First-principles data

One impact of a neutral 50 eV Xe atom on chlorine-terminated silicon (100) in the 2×1 reconstruction (one Cl at each end of every dimer) (incident along the surface normal, aim point 0.1 Å from the topmost Si, trajectory 0.75 Å from Cl (1.9 Å above the top) and 0.10 Å from a top Si, T = 0 K, at peak force on the projectile) was studied in r2SCAN molecular dynamics (remark: one trajectory, not a mean), where its F_projectile equals 27.9 eV/Å, its projectile distance to the closest chlorine atom equals 1.90 angstrom, its depth of the incident particle beneath the highest host atom (negative when above) equals -3.29 angstrom and its projectile kinetic energy equals 32.43 eV.